Calculated properties

H1 Li1 Lu2 O3 [No. 71]
functional: r2SCAN meta-GGA
E_form: -2.77 eV atom⁻¹

Ba2 La1 O6 Pd1 [No. 225]
functional: MACE-MPA-0 (machine-learned potential)
E_form: -2.26 eV atom⁻¹

Ba4 Cd1 Mg1 [No. 123]
functional: r2SCAN meta-GGA
E_form: -0.15 eV atom⁻¹

Ag1 Se2 Y1 [No. 10]
functional: DFT (PBEsol)
E_form: -1.20 eV atom⁻¹

H2 I1 Na1 [No. 11]
functional: rVV10
E_form: -0.76 eV atom⁻¹

La2 Sb1 Se1 [No. 123]
functional: LDA+SOC
E_form: -1.63 eV atom⁻¹

K1 Na1 P1 Rb1 [No. 186]
functional: DFT (PBEsol)
E_form: -0.26 eV atom⁻¹

Au1 Ba1 Sb1 Sr1 [No. 216]
functional: HSE06 hybrid DFT
E_form: -1.00 eV atom⁻¹

Bi2 La1 Mg1 Ni2 [No. 164]
functional: DFT-LDA
E_form: -0.34 eV atom⁻¹

La1 Zn3 [No. 59]
functional: rev-vdW-DF2
remark: doubtful: it includes the strain energy of another functional's geometry
E_form: -0.32 eV atom⁻¹

Y3CuSe6 [P-1]
functional: DFT-LDA
E_form: -1.39 eV atom⁻¹

Ag1 Cu1 W10 [No. 71]
functional: DFT (PBEsol)
E_form: 0.37 eV atom⁻¹

Mg3 Pt2 Sc3 [No. 189]
functional: DFT (PBEsol)
E_form: -0.67 eV atom⁻¹

Sr2BiInS5 [Cmc21]
functional: AM05
remark: doubtful: it includes the strain energy of another functional's geometry
E_form: -1.35 eV atom⁻¹

Ca1 Cu4 Pd1 [No. 216]
functional: DFT-LDA
E_form: -0.21 eV atom⁻¹

Ag2 Ru5 [No. 139]
functional: DFT (PBEsol)
E_form: 0.24 eV atom⁻¹

CaLaNi2As2 [P-3m1]
functional: optB86b-vdW
remark: doubtful: it includes the strain energy of another functional's geometry
E_form: -0.98 eV atom⁻¹

Nb4SiCN2 [Pmm2]
functional: r2SCAN meta-GGA
E_form: -0.51 eV atom⁻¹

Al3 Ga2 P2 Sb3 [No. 160]
functional: r2SCAN meta-GGA
E_form: -0.34 eV atom⁻¹

Au2 Ge1 Se4 Zn1 [No. 121]
functional: TM
remark: doubtful: it includes the strain energy of another functional's geometry
E_form: -0.06 eV atom⁻¹

Hf1 O5 Te1 Ti1 Zr1 [No. 1]
functional: optB88-vdW
remark: doubtful: it includes the strain energy of another functional's geometry
E_form: -2.98 eV atom⁻¹

Bi1 O8 V2 Y1 [No. 119]
functional: HSE06 hybrid DFT
E_form: -2.57 eV atom⁻¹

Au1 Cu2 Ir1 [No. 160]
functional: BLYP
E_form: 0.14 eV atom⁻¹

NaSrIrH6 [P3m1]
functional: PET-MAD-S 1.6 (machine-learned potential)
E_form: -0.54 eV atom⁻¹

C1 N3 Ta1 V3 [No. 99]
functional: PET-OMat-S (machine-learned potential)
E_form: -0.88 eV atom⁻¹

ZnMoO4 [P2/c]
functional: optB86b-vdW
E_form: -2.01 eV atom⁻¹
experiment: ZnMoO4 (P-1): formation enthalpy = -1139.7 kJ/mol

As1 In1 O2 [No. 166]
functional: DFT-LDA
E_form: -1.24 eV atom⁻¹

Mg3Cd3HfO8 [C2/m]
functional: r2SCAN meta-GGA
E_form: -2.29 eV atom⁻¹

Ge13 Sn1 [No. 119]
functional: r2SCAN meta-GGA
E_form: 0.02 eV atom⁻¹

SrNbO3 [I4/mcm]
functional: DFT (PBEsol)
E_form: -2.95 eV atom⁻¹

ZrTi2W [P4/mmm]
functional: PET-OMat-S (machine-learned potential)
E_form: 0.05 eV atom⁻¹

Ge4 Pd1 Pt3 Ti4 [No. 215]
functional: PET-OMat-S (machine-learned potential)
E_form: -0.81 eV atom⁻¹